Computed values

| Crystal | System | Method | Remark | Result |
|---|---|---|---|---|
| the gas-phase ligand exchange Al(CH3)2Cl + SiH2I2 → Al(CH3)ClI + SiH2ICH3 | - | ωB97M-V//ωB97X-D3(BJ) | not checked against measurements | reaction enthalpy ΔHr (298 K) -72.4 kJ mol⁻¹; Gibbs free energy change for the reaction at 100 °C and 1 bar -76.6 kJ mol⁻¹; Gibbs free energy change for the reaction at 200 °C and 1 bar -78.1 kJ mol⁻¹; Gibbs free energy change for the reaction at 300 °C and 1 bar -79.6 kJ mol⁻¹; Gibbs free energy change for the reaction at 400 °C and 1 bar -81.2 kJ mol⁻¹ |
| gas-phase formation of VOCl2I and SiH2ClI from VOCl3 and SiH2I2 via ligand exchange | - | ωB97M-V//ωB97X-D3(BJ) | not checked against measurements | reaction enthalpy ΔHr (298 K) -10.8 kJ mol⁻¹; Gibbs free energy change for the reaction at 100 °C and 1 bar -16.5 kJ mol⁻¹; Gibbs free energy change for the reaction at 200 °C and 1 bar -18.0 kJ mol⁻¹; Gibbs free energy change for the reaction at 300 °C and 1 bar -19.4 kJ mol⁻¹; Gibbs free energy change for the reaction at 400 °C and 1 bar -20.8 kJ mol⁻¹ |
| gas-phase abstraction channel Ni(tmeda)Cl2 + F → Ni(CH3N(CH2)CH2CH2N(CH3)CH3)Cl2 + HF | tmeda: tetramethylethylenediamine | ωB97M-V//ωB97X-D3(BJ) | this method missed its lab check on transition metals' reaction enthalpies; spin-contaminated | reaction enthalpy ΔHr (298 K) -205.3 kJ mol⁻¹; Gibbs free energy change for the reaction at 100 °C and 1 bar -211.1 kJ mol⁻¹; Gibbs free energy change for the reaction at 200 °C and 1 bar -212.6 kJ mol⁻¹; Gibbs free energy change for the reaction at 300 °C and 1 bar -214.1 kJ mol⁻¹; Gibbs free energy change for the reaction at 400 °C and 1 bar -215.6 kJ mol⁻¹ |
| protolytic elimination of HCl from GeCl4 + CH3CH(CH3)OH to form GeCl3OCH(CH3)2 in the gas phase | - | PBE0-D3(BJ)//ωB97X-D3(BJ) | - | reaction enthalpy ΔHr (298 K) 18.2 kJ mol⁻¹ |
| the gas-phase insertion WH2Cp2 + SiF2 → WH(SiHF2)Cp2 | - | PBE0-D3(BJ)//ωB97X-D3(BJ) | the same calculation in ωB97M-V missed its lab check on transition metals' reaction enthalpies | reaction enthalpy ΔHr (298 K) -203.2 kJ mol⁻¹ |
| gas-phase formation of ZrH3Cl and AlH2Cl from ZrH2Cl2 and AlH3 via ligand exchange | - | CCSD(T)//ωB97X-D3(BJ) | not checked against measurements | reaction enthalpy ΔHr (298 K) 59.7 kJ mol⁻¹ |
| gas-phase reaction Mo(N(CH3)2)4 + Si(NH2)4 → Mo(N(CH3)2)3(NH2) + Si(NH2)3(N(CH3)2) | second reactant: a molecular model of an amino group; surface modeled: silicon nitride | PBE0-D3(BJ)//ωB97X-D3(BJ) | not checked against measurements | reaction enthalpy ΔHr (298 K) 23.8 kJ mol⁻¹ |
| gas-phase oxidative addition WCp2 + HF → WHCp2F | - | r2SCAN-D4//ωB97X-D3(BJ) | the same calculation in ωB97M-V missed its lab check on transition metals' reaction enthalpies; strong spin-orbit coupling is left out | reaction enthalpy ΔHr (298 K) -200.0 kJ mol⁻¹ |